Calculated properties

mBJ predicts that Au2CdSiS3Se (Cm) has a hole conductivity effective mass (directional harmonic mean) of 0.536 m₀ and a median photon energy of the optical transitions of 5.733 eV.

r2SCAN predicts that Al7P4Sb3 (R3) (-2% biaxial strain in the (11-20) plane) has a hole conductivity effective mass (directional harmonic mean) of 0.349 m₀, a strain energy of 9.200 meV per atom and a mean in-plane normal stress in the tension-positive convention of -3.126 GPa.

r2SCAN predicts that orthorhombic Mg₂Se₄Sn (Cmc2₁) (remark: doubtful) has a hole conductivity effective mass (directional harmonic mean) of 0.675 m₀.

r2SCAN predicts that monoclinic In₃SbTe₆ (P2₁/m) has a hole conductivity effective mass (directional harmonic mean) of 0.578 m₀.